Task: estimate the optB88-vdW//rev-vdW-DF2 result for the reaction RuO3(OH)* → RuO4* + H* on Ru(10-11) (remark: the same calculation in rev-vdW-DF2 missed its lab check; a bond is so stretched that an adsorbate may be little more than its pieces; the barrier may be far too high, as the path may not begin at the reactant's lowest pose).
Answer: forward barrier E_a,fwd, referenced to the adsorbed reactant 1.34 eV

Task: estimate the rev-vdW-DF2 result for *CO₂ → *CO + *O on Mo(110) predosed with oxygen to 10.7 atoms nm⁻² (slab area 1.12 × 10⁻¹⁴ cm² per cell) (remark: this method missed its lab check on clean surfaces' barriers; the layer has a lower arrangement that the search missed).
Answer: forward barrier E_a,fwd, referenced to the adsorbed reactant 0.16 eV, reverse activation barrier from the separately adsorbed products 2.02 eV and transition-state destabilization relative to the clean surface, both energies referenced to the gas (positive = less stable) 1.08 eV

Task: estimate the optB88-vdW//rev-vdW-DF2 result for the reaction SiHF* → SiH* + F* on Si-terminated Mo3Si(110) (remark: the same calculation in rev-vdW-DF2 missed its lab check).
Answer: forward barrier E_a,fwd, referenced to the adsorbed reactant 0.66 eV

Q: What does r²SCAN+rVV10//rev-vdW-DF2 give for the surface reaction C₂H₆_ads → C₂H₅_ads + H_ads on IrAl(110), Al/Ir termination (remark: the same calculation in rev-vdW-DF2 missed its lab check)?
A: The forward barrier E_a,fwd, referenced to the adsorbed reactant is 0.49 eV and the transition-state energy relative to the gas-phase reactant is 0.23 eV.

Task: estimate the optB88-vdW//rev-vdW-DF2 result for the reaction Si3H8* → SiH3SiHSiH3* + H* on Si-terminated TaSi2(10-12) (remark: the same calculation in rev-vdW-DF2 missed its lab check; the barrier may be too low, as DFT didn't follow the whole path; it probably has a faster way to split).
Answer: forward barrier E_a,fwd, referenced to the adsorbed reactant 0.35 eV and transition-state energy relative to the gas-phase reactant -0.67 eV

Q: What does rev-vdW-DF2 give for the reaction CH* → C* + H* on Si-terminated tetragonal MoSi2(112) (remark: this method missed its lab check; the surface itself rearranges)?
A: The forward barrier E_a,fwd, referenced to the adsorbed reactant is 1.88 eV.

Q: What does RPBE//rev-vdW-DF2 give for the reaction of adsorbed MoO₂(NH₃)Cl to form adsorbed MoO₂(HCl)(NH₂) at the molybdenum/nitrogen-terminated (001) face of beta-phase Mo₂N (remark: only an estimate, as no saddle converged)?
A: The forward barrier E_a,fwd, referenced to the adsorbed reactant is 1.48 eV.

Task: estimate the RPBE//rev-vdW-DF2 result for CH₃CH₂CH₂CH₃(ads) → CH₃CH₂CH₂CH₂(ads) + H(ads) on the Rh(211) surface (remark: the reactant is unbound in this method, so this means little).
Answer: forward barrier E_a,fwd, referenced to the adsorbed reactant 0.77 eV

Q: What does rev-vdW-DF2 give for surface decomposition of Ni(PF₃)* to Ni* + PF₃* on the mixed Ni/Si termination of NiSi(111) (remark: this method missed its lab check)?
A: The forward barrier E_a,fwd, referenced to the adsorbed reactant is 0.94 eV.

Task: estimate the RPBE//rev-vdW-DF2 result for the reaction Si2H6* → SiH3SiH2* + H* on Si-terminated C54-TiSi2(111) precovered with 8.8 Si per nm² (1.36 nm² cell) (remark: the reactant is unbound in this method, so this means little).
Answer: forward barrier E_a,fwd, referenced to the adsorbed reactant 0.95 eV

Q: What does optB88-vdW//rev-vdW-DF2 give for the reaction Ir(CH3C(O)CC(CH3)O)(acac)2* → Ir(acac)2* + CH3C(O)CC(CH3)O* on Ir(111) (acac: acetylacetonate) (remark: the same calculation in rev-vdW-DF2 missed its lab check)?
A: The forward barrier E_a,fwd, referenced to the adsorbed reactant is 0.67 eV.

Q: What does r²SCAN+rVV10//rev-vdW-DF2 give for splitting of chemisorbed CH₂OH into adsorbed CHOH and a hydrogen adatom on Al-terminated Al₃Ta(110) (remark: the same calculation in rev-vdW-DF2 missed its lab check)?
A: The forward barrier E_a,fwd, referenced to the adsorbed reactant is 1.60 eV.

Task: estimate the rev-vdW-DF2 result for CH₃CH₂CH₂CH* dissociation to CH₃CH₂CH₂C* + H* over the Ru/Si-terminated CsCl-type RuSi(110) slab (remark: this method missed its lab check).
Answer: forward barrier E_a,fwd, referenced to the adsorbed reactant 0.17 eV

Q: What does RPBE//rev-vdW-DF2 give for the reaction Al(N(CH3)2)(C2H5)2* → Al(C2H5)2* + N(CH3)2* on Al/Sc-terminated Al3Sc(111)?
A: The forward barrier E_a,fwd, referenced to the adsorbed reactant is 0.63 eV and the transition-state energy relative to the gas-phase reactant is 0.33 eV.

Task: estimate the rev-vdW-DF2 result for the reaction CH3CH(CH2)NC(CH3)NCH(CH3)CH3* → CH3CH(CH3)NC(CH3)N* + CH3CHCH2* on Al/Ni-terminated NiAl(110) (remark: this method missed its lab check).
Answer: forward barrier E_a,fwd, referenced to the adsorbed reactant 0.75 eV

Task: estimate the r²SCAN+rVV10//rev-vdW-DF2 result for the reaction Ni(tmeda)Cl* → NiCl* + tmeda* on Si-terminated NiSi2(111) (tmeda: tetramethylethylenediamine) (remark: the same calculation in rev-vdW-DF2 missed its lab check; the barrier may be far too high, as the path may not begin at the reactant's lowest pose).
Answer: forward barrier E_a,fwd, referenced to the adsorbed reactant 0.72 eV

Task: estimate the RPBE//rev-vdW-DF2 result for cyclo[CH(SiCl₂)CHCHCHCH]* decomposition to (Cp)* and SiCl₂* over Si-terminated TiSi(210) (indexed with b < c < a) (remark: the saddle has no imaginary mode on a rigid slab; the saddle is mainly another motion than the bond's breaking).
Answer: forward barrier E_a,fwd, referenced to the adsorbed reactant 0.43 eV

Task: estimate the RPBE//rev-vdW-DF2 result for the SiCl₂I* → SiCl₂* + I* step on the Si-terminated RhSi(011) slab (MnP prototype, axes b < a < c).
Answer: forward barrier E_a,fwd, referenced to the adsorbed reactant 0.03 eV

Task: estimate the RPBE//rev-vdW-DF2 result for CH₃CH₂CH₃(ads) → CH₃CH₂CH₂(ads) + H(ads) on the Cu(111) surface (remark: the reactant is unbound in this method, so this means little).
Answer: forward barrier E_a,fwd, referenced to the adsorbed reactant 1.80 eV

Q: What does r²SCAN+rVV10//rev-vdW-DF2 give for breakdown of SiH₃SiH₂ already adsorbed on nickel (111) into SiH₃* and SiH₂* (remark: the same calculation in rev-vdW-DF2 missed its lab check; the path may rise further; a lower path, on which other bonds change too, may exist; only an estimate, as no saddle converged; further bonds break past the saddle)?
A: The forward barrier E_a,fwd, referenced to the adsorbed reactant is 0.53 eV.

Q: What does optB88-vdW//rev-vdW-DF2 give for Co(CH₂CHCH₂)(CO)₃* → Co(CO)₃* + CH₂CHCH₂* on Co/Si-terminated CoSi(100) (remark: the same calculation in rev-vdW-DF2 missed its lab check)?
A: The forward barrier E_a,fwd, referenced to the adsorbed reactant is 1.11 eV and the transition-state energy relative to the gas-phase reactant is -0.83 eV.

Q: What does rev-vdW-DF2 give for the reaction NbCp2* → Nb(cyclo[CCHCHCHCH])(Cp)* + H* on Si-terminated NbSi2(10-12) (remark: this method missed its lab check)?
A: The forward barrier E_a,fwd, referenced to the adsorbed reactant is 0.27 eV.

Task: estimate the optB88-vdW//rev-vdW-DF2 result for the reaction Cu(dmap)2* → Cu(CH3N(CH3)CH2CH(CH2)O)(dmap)* + H* on Al-terminated θ-CuAl2(001) precovered with 5.5 CH3 per nm² (1.83 nm² cell, dmap: 1-dimethylamino-2-propoxide) (remark: the same calculation in rev-vdW-DF2 missed its lab check on clean surfaces' barriers; the surface itself rearranges; the layer rearranges into a higher form than its reference, and a lower one may exist).
Answer: forward barrier E_a,fwd, referenced to the adsorbed reactant 1.70 eV and transition-state energy relative to the gas-phase reactant -2.26 eV

Task: estimate the rev-vdW-DF2 result for the reaction Ti(CH₃)Br₃* → TiBr₃* + CH₃* on Al-terminated γ-TiAl(110) (remark: this method missed its lab check).
Answer: forward barrier E_a,fwd, referenced to the adsorbed reactant 0.62 eV